Cu1 Ir1 S2 [P2/m, no. 10], (1 0 0) surface plane, 5.9 Å thin film by HSE06 → ionization potential (IP) 4.60 eV
KH2MnPO5 [Pmn21], (100) surface, 5.7 Å film by r2SCAN (remark: not the ground state) → ionization potential (IP) 4.48 eV
As2 O8 Si1 Sr1 [C2/m, no. 12], (1 0 0) surface plane, 3.9 Å thin film by HSE06 → ionization potential (IP) 6.56 eV
digallium pentatelluride (Ga₂Te₅) [I4/m, no. 87], (1 0 1) surface plane, 15.4 Å thin film by rSCAN → ionization potential (IP) 5.44 eV
HgBr2 [P-3m1], sheet, 3 layers by mBEEF → ionization potential (IP) 7.53 eV
scandium niobate (ScNbO₄) [C2/m, no. 12], (1 1 0) surface plane, 11.1 Å thin film by LDA → ionization potential (IP) 7.27 eV
Ba1 Co1 Cu1 F6 [C2, no. 5], (1 0 0) surface plane, 11.2 Å thin film by PBEsol → ionization potential (IP) 5.54 eV
Cd5S3Se2 [Immm], (100) surface, 7.7 Å film by r2SCAN → ionization potential (IP) 5.35 eV
Hg2 Mg1 Te4 Zn1 [R3m, no. 160], (112̄0) surface plane, 9.0 Å thin film by HLE16 → ionization potential (IP) 6.63 eV
Ge1 In2 Te1 [I4̄2d, no. 122], (1 1 0) surface plane, 6.8 Å thin film by HISS → ionization potential (IP) 5.13 eV
Ag2 Cr2 Se6 Ti1 [P3̄1m, no. 162], (101̄0) surface plane, 10.8 Å thin film by r2SCAN → ionization potential (IP) 5.26 eV
F1 La1 O3 Se1 [P2₁/m, no. 11], (0 0 1) surface plane, 6.7 Å thin film by HISS → ionization potential (IP) 7.16 eV